{"formula": "(11-1)-oriented monoclinic Ca1 Fe1 Mg1 Na1 O12 Si4 surface", "sg": "C2", "xc": "r2SCAN+U", "E_surf [J/m2]": 1.2}
{"formula": "ScZr4N4", "sg": "C2/m", "case": "(001) surface", "xc": "r²SCAN", "E_surf [J/m2]": 2.0}
{"formula": "(201)-oriented orthorhombic Nb1 O5 Ta1 surface", "sg": "Pnma", "xc": "r²SCAN", "E_surf [J/m2]": 0.6}
{"formula": "(0001)-oriented hexagonal Hg2 Th1 surface", "sg": "P6_3/mmc", "xc": "r2SCAN+rVV10", "E_surf [J/m2]": 1.5}
{"formula": "(100)-oriented tetragonal B1 P1 Si2 surface", "sg": "P-4m2", "xc": "r²SCAN", "E_surf [J/m2]": 1.8}
{"formula": "(001)-oriented tetragonal Cs1 P1 Sr1 surface", "sg": "P4/nmm", "xc": "r²SCAN", "E_surf [J/m2]": 0.2}
{"formula": "(061)-oriented orthorhombic lutetium disilicide surface", "sg": "Cmcm", "xc": "r²SCAN", "E_surf [J/m2]": 1.1}
{"formula": "(310)-oriented cubic Cu1 S4 Zr2 surface", "sg": "Fd-3m", "xc": "r2SCAN+rVV10", "E_surf [J/m2]": 1.0}
{"formula": "(211)-oriented cubic Co4 Ga3 Ge1 surface", "sg": "Im-3m", "xc": "r²SCAN", "E_surf [J/m2]": 1.6}
{"formula": "Y3Co3Ga8", "sg": "Immm", "case": "(001) surface", "xc": "r²SCAN", "E_surf [J/m2]": 1.2}
{"formula": "(112)-oriented tetragonal K4 O5 Re1 surface", "sg": "I4", "xc": "r²SCAN", "remark": "perhaps lowered by a distortion", "E_surf [J/m2]": 0.3}
{"formula": "(121)-oriented tetragonal potassium perbromate surface", "sg": "I4_1/a", "xc": "r²SCAN", "E_surf [J/m2]": 0.4}
{"formula": "(131)-oriented monoclinic O6 Sc5 surface", "sg": "C2/m", "xc": "r²SCAN", "E_surf [J/m2]": 1.1}
{"formula": "(01-12)-oriented rhombohedral silver(I) orthoborate surface", "sg": "R-3c", "xc": "r2SCAN+rVV10", "remark": "perhaps lowered by a distortion", "E_surf [J/m2]": 0.6}
{"formula": "(001)-oriented tetragonal Bi2 La4 O1 surface", "sg": "I4/mmm", "xc": "r²SCAN", "E_surf [J/m2]": 0.4}
{"formula": "Sr3GaN3", "sg": "P63/m", "case": "(10-12) surface", "xc": "r²SCAN", "E_surf [J/m2]": 0.8}
{"formula": "Na2AlSn(PO4)3", "sg": "Cc", "case": "(010) surface", "xc": "r²SCAN", "E_surf [J/m2]": 1.2}
{"formula": "(211)-oriented cubic antiperovskite Ca3BiN surface", "xc": "r²SCAN", "E_surf [J/m2]": 1.0}
{"formula": "(211)-oriented tetragonal Ag1 Cu2 S4 Sb1 surface", "sg": "I-4", "xc": "r2SCAN+rVV10", "E_surf [J/m2]": 0.5}
{"formula": "(111)-oriented tetragonal Bi4 La2 Zn1 surface", "sg": "P-4m2", "xc": "r²SCAN", "E_surf [J/m2]": 0.6}
{"formula": "(001)-oriented tetragonal Ba7 Bi3 O2 surface", "sg": "I4/mmm", "xc": "r²SCAN", "E_surf [J/m2]": 0.3}
{"formula": "MnFeGa", "sg": "P4/nmm", "case": "(110) surface", "xc": "r²SCAN", "E_surf [J/m2]": 1.4}
{"formula": "(511)-oriented cubic Al1 Pt1 Y4 surface", "sg": "F-43m", "xc": "r²SCAN", "E_surf [J/m2]": 1.2}
{"formula": "(104)-oriented orthorhombic Ag1 As1 O2 surface", "sg": "Pbca", "xc": "r²SCAN", "remark": "perhaps lowered by a distortion", "E_surf [J/m2]": 0.2}